First-principles data

Compound & Symmetry & System & Theory & Calculated band gap E$_{g}$ [eV] \\
\hline
Mg$_{3}$STe$_{2}$ & P$\bar{3}$m1 & under biaxial strain of -1% in the (10$\bar{1}$0) plane & hybrid DFT (HSE06) & 1.08 \\
Rb$_{4}$PdPtH$_{4}$ & Cmmm & lattice parameters set to Cs$_{4}$PdPtH$_{4}$ values & mBEEF & 1.33 \\
Pt$_{3}$MgO$_{6}$ & Cmmm & - & HSEsol & 1.26 \\
ReO3-type CaZrF$_{6}$ & - & +2.4% (001) biaxial strain, out-of-plane dimension fixed & hybrid DFT (HSE06) & 9.08 \\